With r²SCAN on HSE06 geometries, we obtain for a cadmium substitutional in c-Si (q = 0, S = 1, approx. C3v) (remark: the ground state is unsure) a total net spin on cadmium atoms of 0.22 electrons and a total net spin on silicon atoms of 1.78 electrons.